First-principles data

formula & symmetry & system & theory & remark & result \\
\hline
monoclinic hafnium(IV) oxide & - & Sn-N pair (Sn$_{Hf}$–N$_{O}$), charge +2, spin 1/2, on the O site with 3 Hf at a mean 2.08 Å, about C1 symmetry, nucleus: Sn with 6 O at 2.01 to 2.21 Å, part of the defect, 3.15 Å from the atom with the most spin & HSE06 hybrid DFT & - & local spin population from Voronoi analysis 0.000 electrons \\
magnesium monoxide & No. 225 & Rh atom occupying a Mg lattice site (Rh$_{Mg}$), charge -1, spin 1, about Oh symmetry, nucleus: Mg with 6 O at 1.97 to 2.12 Å, 4.25 Å from the atom with the most spin, mean of 6 alike & DD-PBE0 on HSE06 geometries & - & C$_{Q}$(²⁵Mg) -7.01 MHz; local spin population from Voronoi analysis 0.005 electrons \\
amorphous indium gallium zinc oxide with an atomic ratio of In:Ga:Zn = 1:3:6 & - & O atom (neighbours Ga at 1.82 Å (which has 4 O), Zn at 1.92 Å (4 O), In at 2.15 Å (5 O); 2.73 Å from the defect) at an O vacancy with one H 2.3 Å away (charge -1; as H on metal; the missing O was bonded to 1 Ga and 3 Zn; the metals nearest to the vacant site are Ga at 1.5 Å, Zn at 1.7 Å, Zn at 1.7 Å, Zn at 2.6 Å and In at 3.4 Å) & r²SCAN ΔSCF & not checked against measurements; a learned potential made the glass; metals trap two of the electrons, and in HSE06 such forms are almost never as stable as charge +1; without the cell's charged background, about 0.2 eV higher per unit of positive charge & ΔE$_{B}$(O 1s) with respect to the pristine-film O average -0.35 eV \\
non-crystalline Ga-Zn oxide of metal composition Ga:Zn = 1:1 & - & Zn atom (neighbours O at 1.94, 1.95 and 2.13 Å; H at 1.64 Å; nearest metal Ga at 2.99 Å; 1.64 Å from the defect) at interstitial H (charge -1; as H on metal; nearest metals Zn at 1.6 Å, Zn at 1.6 Å, Ga at 2.7 Å, Ga at 3.0 Å and Ga at 3.4 Å) & LAK ΔSCF on r²SCAN geometries & not checked against measurements; a learned potential made the glass; usually not the lowest form at this charge; includes a lasting rearrangement of the glass; without the cell's charged background, about 0.2 eV higher per unit of positive charge & ΔE$_{B}$(Zn 2p) with respect to the pristine-film Zn average 0.23 eV \\
unsupported 8-cation-layer (101) slab cleaved from ferroelectric o-Hf$_{0.5}$Zr$_{0.5}$O$_{2}$ (Pca21) & - & polar c axis, alternating Hf/Zr planes, 1 × (F⁻ added to the positive face, O → F on the negative face) per 37 Å² surface cell & r²SCAN+rVV10 & not checked against measurements; the bare film is only metastable & formation energy per surface charge pair from the bare film and HF, with H$_{2}$O as byproduct (negative values are favorable) -4.286 eV; Δ(E$_{vac}$ − E$_{VBM}$) relative to the bare film (bulk VBM, mean of the two faces) 0.62 eV \\
amorphous indium gallium zinc oxide with an atomic ratio of In:Ga:Zn = 1:2:1 & - & Ga atom (with a share of the trapped electrons; neighbours O at 1.91, 1.92 and 1.93 Å; nearest metal Ga at 2.57 Å; 1.44 Å from the defect) at an O vacancy (charge 0; the missing O was bonded to 1 In and 2 Ga; nearest metals Ga at 1.4 Å, Ga at 1.5 Å, In at 3.3 Å, In at 3.4 Å and Ga at 3.5 Å) & r2SCAN meta-GGA & not checked against measurements; a learned potential made the glass; includes a lasting rearrangement of the glass; with the core hole its sign may differ & Ga 1s binding energy shift in the initial-state approximation, relative to the Ga mean in the pristine film 0.18 eV; change in the atom's initial-state Ga 1s binding energy on introducing the defect 0.25 eV \\
the reaction Mo(NH3)I2* → Mo(NH2)I2* + H* on Mo/N-terminated β-Mo2N(001) & - & - & harmonic transition-state theory on optB88-vdW//rev-vdW-DF2 & the same calculation in rev-vdW-DF2 missed its lab check on barriers; the barrier may be too low, as DFT didn't follow the whole path & log10(k$_{1}$/s⁻¹), forward step, T = 200 °C 3.0; log10(k$_{1}$/s⁻¹), forward step, T = 300 °C 4.8; log10(k$_{1}$/s⁻¹), forward step, T = 400 °C 6.0 \\
bare AlN(10-10) & - & O atom (bonded to C, and to Al of the surface; O-C 1.19 Å, O-surface Al 1.97 Å) of intact adsorbed CoCp(CO)2, coverage 1.08 per nm² & r²SCAN ΔSCF on r²SCAN+rVV10 geometries & not checked against measurements & core-level O 1s binding-energy shift (relative to O bonded to C in gaseous CoCp(CO)2) -0.48 eV; initial-state part of the O 1s shift (relative to O bonded to C in gaseous CoCp(CO)2) 0.93 eV; final-state (screening) part of the O 1s shift (relative to O bonded to C in gaseous CoCp(CO)2) -1.41 eV \\